Simulation summary

crystal	case	method	remark	log₁₀ of uptake rate on TiN(100) over Si$_3$N$_4$ (lower limit, 150 °C)	log₁₀ of uptake rate on TiN(100) over Si$_3$N$_4$ (lower limit, 250 °C)	log₁₀ of uptake rate on TiN(100) over Si$_3$N$_4$ (lower limit, 350 °C)	upper estimate of the log10 relative uptake rate, TiN (100) versus Si$_3$N$_4$, at 150 °C	upper estimate of the log10 relative uptake rate, TiN (100) versus Si$_3$N$_4$, at 250 °C	upper estimate of the log10 relative uptake rate, TiN (100) versus Si$_3$N$_4$, at 350 °C
bare TiN(100) compared with a-Si$_3$N$_4$ terminated by 4.3 NH$_2$ and 4.3 NH groups per nm²	initial uptake of (benzene)(1,3-cyclohexadiene)ruthenium after the inhibitor acetylacetone (enol) (100 Pa; a layer with a one-molecule gap in each cell wherever it stays), partial pressure of the precursor: 10 Pa	transition-state theory on rev-vdW-DF2//r²SCAN+rVV10 (no better than guessing on published processes)	this method missed its lab check on sticking probabilities; first steps on ideal surfaces, not a film's selectivity; one patch of a glass that a learned potential made; the limits are for a further step that takes 1 s or no time; the slab has a lower form; this approach missed its lab check on selectivity; uptake on Si3N4 may be too low; uptake on TiN(100) is rough	-8.8	-9.4	-9.9	1.8	4.2	4.7